Calculated properties

Within WC, the (11-20) surface plane of Li5TlIn (R3m, #160) (4.6 Å slab) (remark: doubtful) is found to have an electronic DOS in a window of about ±0.2 eV centered on the Fermi energy of 0.459 states/eV per atom.
Ag (Fm-3m) was studied in LDA (VWN), where its electronic DOS in a window of about ±0.2 eV centered on the Fermi energy equals 0.263 states/eV per atom and its average Fermi velocity equals 14.17 10⁵ m/s.
Within PBE+D3(BJ), an ultrathin sheet of Fe2AsCl (P4mm, #99) (number of layers: 3) is found to have an electronic DOS in a window of about ±0.2 eV centered on the Fermi energy of 0.457 states/eV per atom, a spin polarization near EF of 35.08 % and a largest atomic spin magnetic moment of 2.343 Bohr magnetons.
CuGa2SiN4 (P-6m2, #187) was studied in DFT (PBEsol), where its electronic DOS in a window of about ±0.2 eV centered on the Fermi energy equals 0.172 states/eV per atom.
A (10-10)-cut slab of PdTe2 (ca. 10 Å thick) was studied in DFT (LDA) (remark: doubtful), where its electronic DOS in a window of about ±0.2 eV centered on the Fermi energy equals 0.290 states/eV per atom.
Within DFT (PBEsol), the (11-20) surface plane of MnTiAsSb (P3m1, #156) (3.7 Å slab) is found to have an electronic DOS in a window of about ±0.2 eV centered on the Fermi energy of 0.470 states/eV per atom, a spin polarization near EF of -9.35 % and a largest atomic spin magnetic moment of 3.762 Bohr magnetons.
Within DFT (PBE), Nb2CTe (Imm2, #44) is found to have an electronic DOS in a window of about ±0.2 eV centered on the Fermi energy of 0.352 states/eV per atom and an average Fermi velocity of 3.072 10⁵ m/s.
The (0001) surface of Nb2WMo2 (R-3m) (9.2 Å film) was studied in DFT (PBEsol), where its electronic DOS in a window of about ±0.2 eV centered on the Fermi energy equals 0.898 states/eV per atom.